DFT results

1. Zr(NMe2)4 adsorbed on α-cristobalite SiO2(101) with 4.9 Si-CH3 per nm², molecularly adsorbed at 0.61 per nm²: r²SCAN+rVV10 shortest nonbonded distance from Zr of the adsorbed species to H of the substrate surface 3.67 Å